Computed values

quartz (SiO<sub>2</sub>) in P3<sub>2</sub>21, native silicon interstitial, charge +2, atom: O with 3 Si at 1.74 to 1.78 Å, 1.8 Å from the defect / r²SCAN / ground-state q<sub>Bader</sub>(O): -1.66 e / Bader charge difference Δq of O (defective minus pristine crystal): -0.04 e
Ta substituting for Ru at the Σ3 (112)[1-10] symmetric tilt grain boundary in CsCl-type RuAl, 1.15 solute atoms per nm² / r²SCAN (remark: not checked against measurements) / lowest segregation energy relative to the same kind of site in bulk RuAl (negative if bound): -0.72 eV
aqueous [CrO2(H3SiO4)(OH)], tetrahedral, singlet, ligand bound by 1 O, protonated at O ×3; ligand, in any protonation state: silicate / B3LYP-D4/C-PCM with no outer waters / highest ν<sub>harm</sub>: 3809 1/cm
gaseous ZrS⁻, anion of: zirconium monosulfide / ωB97M-V//ωB97X-D3(BJ) / ground-state spin multiplicity (2S + 1): 2
Pt<sub>2</sub>Al<sub>3</sub> in P-3m1, randomly placed Al atoms on Pt sites, 6.0 defects per 100 lattice sites, i.e. 15% of the Pt sublattice / GGA-PBEsol / DOS at E<sub>F</sub>: 0.20 states/(eV atom)
[Ti(C<sub>2</sub>H<sub>5</sub>O<sub>2</sub>)(OH)<sub>3</sub>](aq), distorted trigonal bipyramidal, singlet, ligand bound by 1 alcohol O and 1 alcohol OH, protonated at coordinated alcohol O; ligand, in any protonation state: ethylene glycol / ωB97M-V/SMD//B3LYP-D4 with no outer waters / Ti IAO atomic charge: 1.49 e / intrinsic atomic orbital charge on the ethylene glycol ligand: -0.27 e / average IAO charge per hydroxide ligand: -0.41 e / q<sub>IAO</sub>(most positive H): 0.424 e
reaction of the F⁻ ion with Si(SiH<sub>3</sub>)<sub>2</sub>(OH)-H (a cluster model of Si) in water that breaks the Si-H bond, 1 M etchant, 3 more waters treated explicitly, associative channel / LC-ωPBE-D3(BJ)/SMD//B3LYP-D4 (remark: this method missed its lab check) / ΔG(separated reactants → reactant complex) at 25 °C: 24.3 kJ/mol / free energy of the Si–F bond-forming transition state TS1 relative to the isolated reactants at 25 °C: 52.1 kJ/mol / ΔG(separated reactants → intermediate adduct) at 25 °C: 40.3 kJ/mol / Gibbs free energy of TS2 (Si–H cleavage and 2 H transfers) relative to the separated reactants at 25 °C: 91.6 kJ/mol / relative Gibbs energy of the post-reaction complex (25 °C, separated reactants as zero): -26.8 kJ/mol
bare Pt(111), acetic acid adsorbed, 1.07 nm² cell, gas at 10 Pa / transition-state theory on rev-vdW-DF2//r²SCAN+rVV10 (remark: this method missed its lab check on desorption; its electronic state is in doubt) / lg θ<sub>eq</sub> for molecular adsorption at 250 °C, with no reactions considered: -6.4
the reaction Ru(MeCp)2* + O* → Ru(cyclo[C(CH2)CHCHCHCH])(MeCp)* + OH* on Ru(0001) / r²SCAN+rVV10//rev-vdW-DF2 (remark: this method puts whole depositions too far uphill) / energy change of the surface reaction, each species adsorbed on its own: -1.33 eV
interstitial H near the interface of SiO<sub>2</sub> on the polar faces of 4H-SiC, 7.0 Å into the 4H-SiC from interface 2, the C face, (000-1), of 4H-SiC against SiO2, bonded to 1 C + 1 Si at charge +1, bonded to 4 Si at charge -1 / TASK (remark: one site in one model; a metastable level in HSE06; the same calculation in HSE06 missed its lab check) / defect level (+1/0) above E<sub>V</sub> of 4H-SiC: 2.28 eV / defect level (0/-1) above E<sub>V</sub> of 4H-SiC: 0.70 eV
the aqueous cleavage of the Ge-Ge bond of GeF3-GeH3 (a cluster model of germanium) by HF2⁻, 3 further explicit waters, etchant at 1 mol/L, associative path / PBE0-D3(BJ)/SMD//B3LYP-D4 (remark: this method missed its lab check; no saddle was found, so a constrained structure stands in for it) / free energy of the Ge–F bond-forming transition state TS1 relative to the isolated reactants at 25 °C: 36.1 kJ/mol
Si(100)-(2×1):Cl with one Cl on each dimer atom, etch step (*Si)2SiCl2 + Cl2(g) → (*Si)SiCl3 + *SiCl (Cl2 breaking the Si-Si back bond; once the site has reacted with 1 Cl2), surface unit cell of 1.18 nm² / transition-state theory on RPBE//r²SCAN+rVV10 (remark: r2SCAN+rVV10 missed its lab check on barriers; a lower path may exist; includes the strain of a crowded layer) / log10 of the reaction rate per free site (s⁻¹) from the gas at 1 Torr and 25 °C: -20.4 / log10 of the reaction rate per free site (s⁻¹) from the gas at 1 Torr and 250 °C: -10.7 / log10 of the reaction rate per free site (s⁻¹) from the gas at 1 Torr and 600 °C: -5.4
gas-phase DEA reaction GeHF<sub>3</sub> + e⁻ → GeHF<sub>2</sub>⁻ + F / B2GP-PLYP-D3(BJ)//ωB97X-D3(BJ) (remark: not checked against measurements) / 0 K thermochemical limit for the reaction: 2.89 eV
gas-phase dissociation SbCl2(OMe)⁺ → SbCl2⁺ + OCH3 / ωB97M-V//ωB97X-D3(BJ) (remark: not checked against measurements) / dissociation energy (T = 0 K): 1.56 eV
pair of neutral Tc and Sb atoms in vacuum, lowest electronic state found, relative to the separated-atom limit / scalar-relativistic CCSD(T) (remark: not checked against measurements; less sure, as one determinant describes the pair poorly) / interaction energy ΔE<sub>int</sub> at 1.4 Å: 48.17 eV / interaction energy ΔE<sub>int</sub> at 1.5 Å: 31.54 eV
dissociation of adsorbed HCHO into adsorbed HCO and adsorbed H on the Ru/Si-terminated (110) surface of CsCl-type RuSi / r²SCAN+rVV10//rev-vdW-DF2 (remark: the same calculation in rev-vdW-DF2 missed its lab check) / forward activation barrier from the adsorbed reactant: 0.54 eV / transition-state energy relative to the gas-phase reactant: -0.50 eV